Simulation summary

Ga₃Al₂N₄Sb (R3m) / DFT-PBEsol / volume: 13.8 Å³ per atom
NSe₂O (P-1), external pressure of 0.5 GPa / rVV10 (remark: without LO-TO splitting) / top optical phonon: 762 cm⁻¹
CsRbLi4P2 (Pmm2) / rVV10+SOC / mean electron mass: 0.26 electron masses
potassium zinc zirconium sulfide K₂ZnZrS₄ (P2/m) / DFT (LDA) / volume: 21.3 Å³ per atom
Pt-Rh-Cu compound PtRhCu₆ (P4/mmm) / AM05 / density of states within about 0.2 eV of the Fermi level: 0.678 states/eV per atom
V5Cr3 (R32) / SevenNet-0 (machine-learned potential) / volume: 12.7 Å³ per atom
hafnium(IV) nitride (C2/m) / DFT-PBEsol / lowest optical phonon at the zone centre (negative if imaginary): 92.68 cm⁻¹ / mean lattice thermal conductivity at 300 K: 14.36 W/(m K) / mean lattice thermal conductivity at 300 K with a single isotope of each element: 14.46 W/(m K)
Hf-Co compound Hf₅Co₃ (P4/mmm) / DFT-r2SCAN / density: 12.73 g/cm³ / mean distance to the nearest neighbour: 2.756 Å / lattice constant a: 3.179 Å / lattice constant c: 13.81 Å / mean distance from the Co site to its first shell of neighbours: 2.878 Å